| Compound | Symmetry | Case | Functional | Remark | Result |
|---|---|---|---|---|---|
| amorphous In-Ga oxide (In:Ga = 3:1) | - | Ga atom (neighbours O at 1.82, 1.83, 1.88 and 1.94 Å; nearest metal In at 3.03 Å), defect-free, quenched sample 8 | HSE06 ΔSCF on r²SCAN geometries | not checked against measurements; a learned potential made the glass | Ga 2p chemical shift in binding energy, referenced to the average of all Ga sites in the defect-free film 0.21 eV |
| a-GaZnO (Ga:Zn = 5:1) | - | Ga atom (neighbours O at 1.82, 1.82, 1.82 and 1.91 Å; nearest metal Ga at 3.02 Å), no defects, quench #4 | HSE06 ΔSCF on r²SCAN geometries | not checked against measurements; a learned potential made the glass | Ga 2p chemical shift in binding energy, referenced to the average of all Ga sites in the defect-free film 0.11 eV |
| wurtzite gallium nitride | P63mc | indium–hydrogen defect pair (In(Ga)–H(i)), charge -1, atom: Ga with 1 H at 1.84 Å and 4 N at 1.95 to 2.01 Å, 1.8 Å from the defect | r²SCAN ΔSCF | such values missed their lab check, which had only other elements | ΔEB(Ga 2p) relative to the perfect crystal -0.74 eV; Ga 2p BE shift due to initial-state effects, relative to the perfect lattice -0.70 eV; core-hole screening component of the gallium 2p XPS chemical shift vs. the defect-free crystal -0.04 eV |
| amorphous In-Ga oxide (In:Ga = 1:5) | - | Ga atom (neighbours O at 1.82, 1.85, 1.90 and 1.90 Å; nearest metal Ga at 3.11 Å; 2.47 Å from the defect) at interstitial H (charge +1; as a hydroxyl; nearest metals Ga at 2.3 Å, Ga at 2.5 Å, Ga at 2.6 Å, Ga at 3.0 Å and Ga at 3.2 Å) | HSE06 ΔSCF on r²SCAN geometries | not checked against measurements; a learned potential made the glass; without the cell's charged background, about 0.2 eV higher per unit of positive charge | Ga 2p chemical shift in binding energy, referenced to the average of all Ga sites in the defect-free film 0.31 eV |
| zinc-blende gallium phosphide | F-43m | silicon–tellurium defect pair (Si(Ga)–Te(P)), charge 0, atom: Ga with 3 P at 2.33 to 2.35 Å and 1 Te at 2.61 Å, 2.6 Å from the defect | HSE06 ΔSCF on r²SCAN geometries | such values missed their lab check, which had only other elements; one k-point can split like atoms by about 0.3 eV | ΔEB(Ga 2p) relative to the perfect crystal 0.11 eV |
| a-GaZnO (Ga:Zn = 1:5) | - | Ga atom (with a share of the trapped electrons; neighbours O at 1.89, 1.92 and 1.94 Å; nearest metal Zn at 2.46 Å; 1.58 Å from the defect) at an O vacancy holding one H (charge -1; as H on metal; the missing O was bonded to 1 Ga and 3 Zn; nearest metals Ga at 1.6 Å, Zn at 1.7 Å, Zn at 2.1 Å, Zn at 2.2 Å and Zn at 3.0 Å) | r²SCAN ΔSCF | not checked against measurements; a learned potential made the glass; it may ionize in a larger cell; metals trap two of the electrons, and in HSE06 such forms are almost never as stable as charge +1; without the cell's charged background, about 0.2 eV higher per unit of positive charge | Ga 2p chemical shift in binding energy, referenced to the average of all Ga sites in the defect-free film -0.80 eV |
| amorphous Ga2O3 | - | Ga atom (with a share of the trapped electrons; neighbours O at 1.91, 1.93 and 1.95 Å; nearest metal Ga at 2.45 Å; 1.14 Å from the defect) at an O vacancy with one H 2.5 Å away (charge -1; as H on metal; the missing O was bonded to 3 Ga; the metals nearest to the vacant site are Ga at 1.1 Å, Ga at 1.6 Å, Ga at 2.5 Å, Ga at 3.1 Å and Ga at 3.4 Å) | LAK ΔSCF on r²SCAN geometries | not checked against measurements; a learned potential made the glass; metals trap two of the electrons; without the cell's charged background, about 0.2 eV higher per unit of positive charge | Ga 2p chemical shift in binding energy, referenced to the average of all Ga sites in the defect-free film -0.08 eV |
| amorphous In-Ga-Zn oxide (In:Ga:Zn = 1:3:6) | - | Ga atom (with a share of the trapped electrons; neighbours O at 1.88, 1.90 and 1.90 Å; nearest metal Ga at 2.39 Å; 1.27 Å from the defect) at an O vacancy with one H 3.7 Å away (charge -1; as H on metal; the missing O was bonded to 1 Ga and 3 Zn; the metals nearest to the vacant site are Ga at 1.3 Å, Ga at 1.7 Å, Zn at 2.3 Å, Zn at 3.3 Å and Zn at 3.4 Å) | r²SCAN ΔSCF | not checked against measurements; a learned potential made the glass; metals trap two of the electrons, and in HSE06 such forms are almost never as stable as charge +1; without the cell's charged background, about 0.2 eV higher per unit of positive charge | Ga 2p chemical shift in binding energy, referenced to the average of all Ga sites in the defect-free film -0.44 eV |
| a-In–Ga–Zn–O with cation ratio In:Ga:Zn = 3:1:1 | - | Ga atom (with a share of the trapped electrons; neighbours O at 1.87, 1.94 and 2.11 Å; nearest metal Zn at 2.33 Å; 1.09 Å from the defect) at an O vacancy with one H 3.9 Å away (charge -1; as H on metal; the missing O was bonded to 2 In and 1 Zn; the metals nearest to the vacant site are Ga at 1.1 Å, Zn at 1.8 Å, Zn at 2.0 Å, In at 3.3 Å and Zn at 3.4 Å) | r²SCAN ΔSCF | not checked against measurements; a learned potential made the glass; it may ionize in a larger cell; metals trap two of the electrons, and in HSE06 such forms are almost never as stable as charge +1; without the cell's charged background, about 0.2 eV higher per unit of positive charge | Ga 2p chemical shift in binding energy, referenced to the average of all Ga sites in the defect-free film -0.30 eV |
| a-In–Ga–Zn–O with cation ratio In:Ga:Zn = 1:4:1 | - | Ga atom (neighbours O at 1.84, 1.86 and 1.89 Å; H at 1.59 Å; nearest metal Ga at 3.06 Å; 1.59 Å from the defect) at an O vacancy holding one H (charge -1; as H on metal; the missing O was bonded to 1 In and 3 Ga; nearest metals Ga at 1.8 Å, Ga at 2.0 Å, In at 2.5 Å, Ga at 2.5 Å and Ga at 3.1 Å) | HSE06 ΔSCF on r²SCAN geometries | not checked against measurements; a learned potential made the glass; metals trap two of the electrons, and in HSE06 such forms are almost never as stable as charge +1; without the cell's charged background, about 0.2 eV higher per unit of positive charge | Ga 2p chemical shift in binding energy, referenced to the average of all Ga sites in the defect-free film -0.14 eV |
| SiO2 on the polar faces of Al0.25Ga0.75N | - | Ga atom (bonded to 4 N at 1.95 to 1.97 Å; 3.5 Å from the defect's centre; 3.9 Å into the Al0.25Ga0.75N from the interface at the N face (000-1) of Al0.25Ga0.75N) at interstitial H (charge +1; 5.1 Å into the Al0.25Ga0.75N from the interface at the N face (000-1) of Al0.25Ga0.75N) in a stack | r²SCAN ΔSCF on HSE06 geometries | atoms' shifts narrowly missed their lab check; one small model of the interface | Ga 2p CLS vs. the mean BE in the defect-free Al0.25Ga0.75N interior 0.37 eV |
| ZB gallium arsenide | - | scandium substitutional on gallium, charge 0, atom: Ga with 4 As at 2.44 to 2.46 Å, 4.0 Å from the defect | PBEsol ΔSCF on r²SCAN geometries | such values missed their lab check, which had only other elements; one k-point can split like atoms by about 0.3 eV | ΔEB(Ga 2p) relative to the perfect crystal 0.00 eV |